DFT results

* Na3AmSb2 [P-3m1, #164]: r²SCAN+rVV10 D(E_F) with spin-orbit interaction 0.51 per eV per atom
* Zr6Sb2N [C2/m, #12]: r2SCAN meta-GGA D(E_F) with spin-orbit interaction 0.54 per eV per atom
* Ca2Pt3Ge2 [C2/m, #12]: r2SCAN meta-GGA D(E_F) with spin-orbit interaction 0.39 per eV per atom
* Hf2V3Al [R-3m]: r2SCAN meta-GGA D(E_F) with spin-orbit interaction 1.01 per eV per atom, atomization energy per atom with SOC 5.06 eV atom⁻¹
* Mg3Au2In3 [P-62m]: r2SCAN meta-GGA D(E_F) with spin-orbit interaction 0.33 per eV per atom
* CaPtAg [Imma, #74]: r2SCAN meta-GGA D(E_F) with spin-orbit interaction 0.30 per eV per atom
* LiCaNp2O8 [C2/m, #12]: r2SCAN meta-GGA D(E_F) with spin-orbit interaction 0.60 per eV per atom
* CsTl2CuCl5 [I4/mcm, #140]: r²SCAN+rVV10 D(E_F) with spin-orbit interaction 0.33 per eV per atom
* BaIr2GaSn [P4/nmm, #129]: r2SCAN meta-GGA D(E_F) with spin-orbit interaction 0.41 per eV per atom
* Cr2FeIrN [Pmm2]: r2SCAN meta-GGA D(E_F) with spin-orbit interaction 0.59 per eV per atom, atomization energy per atom with SOC 4.82 eV atom⁻¹
* Rh3PtB2 [Pm, #6]: r2SCAN meta-GGA D(E_F) with spin-orbit interaction 0.61 per eV per atom, atomization energy per atom with SOC 5.87 eV atom⁻¹
* V2MoTe6 [C2/m]: r²SCAN+rVV10 D(E_F) with spin-orbit interaction 0.35 per eV per atom